First-principles data

Task: estimate the rVV10 result for SnPbGe2Se3S [Cm, #8].
Answer: hole effective mass (harmonic mean over directions) 0.641 m0 and ΔE_mix vs. Pm SnPbGe2Se4 and Pm SnPbGe2S4 11.68 meV per atom

Task: estimate the RPBE+D3 result for CaCdZn2Br8 [P-1, #2] (remark: doubtful).
Answer: hole effective mass (harmonic mean over directions) 2.147 m0

Task: estimate the LDA result for Zr2GeSi3N8 [Pm] (remark: doubtful).
Answer: hole effective mass (harmonic mean over directions) 1.509 m0

Task: estimate the LDA result for a nanosheet of PbSn3O4 [Amm2, #38] (1 ML).
Answer: hole effective mass (harmonic mean over directions) 3.663 m0

Task: estimate the optB88-vdW result for GeSb2Se4 [R3m].
Answer: hole effective mass (harmonic mean over directions) 0.215 m0

Q: What does PBE give for CsK2RbI2Br2 [I-4m2, #119] (remark: doubtful)?
A: The hole effective mass (harmonic mean over directions) is 1.134 m0.

Task: estimate the r2SCAN result for PbSnSSe [R3m, #160] (remark: doubtful: the gap is so narrow that the bands may be inverted).
Answer: hole effective mass (harmonic mean over directions) 0.104 m0

Task: estimate the r2SCAN result for SnGeSi2O8 [C2, #5].
Answer: hole effective mass (harmonic mean over directions) 3.401 m0 and ΔE_mix vs. C2221 GeSiO4 and C2221 SnSiO4 0.841 meV per atom

Task: estimate the r²SCAN+D3(BJ) result for a nanosheet of ordered SnS0.5Se1.5 [Cm, #8] (layer count 3).
Answer: hole effective mass (harmonic mean over directions) 0.391 m0

Task: estimate the LDA result for ordered SnSe0.375S0.625 [Cm, #8].
Answer: hole effective mass (harmonic mean over directions) 0.336 m0

Q: What does LDA give for YBi3Cl12 [Im-3m]?
A: The hole effective mass (harmonic mean over directions) is 0.230 m0, the G_H is 14.80 GPa, the Hill-averaged Young's modulus is 39.45 GPa, the maximum phonon frequency at Γ (simulation cell) is 326.3 cm⁻¹ and the polycrystalline Poisson's ratio ν (Hill average) is 0.333.

Task: estimate the PBE+D3(BJ) result for BiSbI6 [R3, #146].
Answer: hole effective mass (harmonic mean over directions) 1.346 m0, G_H 7.97 GPa, Hill-averaged Young's modulus 20.19 GPa, c11 28.26 GPa and c12 9.19 GPa

Task: estimate the rev-vdW-DF2 result for MoTeSe [C2/m, #12].
Answer: hole effective mass (harmonic mean over directions) 1.312 m0

Q: What does PBEsol give for Sc2AlInN4 [Pmm2, #25] (remark: doubtful)?
A: The hole effective mass (harmonic mean over directions) is 0.585 m0.

Task: estimate the r2SCAN result for In2AlGaSb4 [I-42m].
Answer: hole effective mass (harmonic mean over directions) 0.090 m0

Q: What does r²SCAN+D3(BJ)-ATM give for Li2VAlO4 [Pmmn, #59] (remark: doubtful)?
A: The hole effective mass (harmonic mean over directions) is 2.642 m0.